Simulation summary

formula, space group, method, calculated energy gap [eV]
Mg2Zn4Se5Te, Cm, r²SCANh, 2.2
monoclinic intermetallic AuAgSn2, P21/m, HSEsol, 0.0